formula, space group, system, functional, remark, conduction-band effective mass [m0]
In₂S₃, Pbam, "isolated sheet, 1-layer", HISS, doubtful, 0.56
Al₄As₃GaSb₂, I-4m2, -, DFT-r2SCAN, -, 0.17
AsBa₄Bi₂H₄Mg₄Sb, Pm, -, MS-PBEl, doubtful, 0.47
Al₂Ga₄S₃Te₃, Cm, -, PBEsol+D3, -, 0.28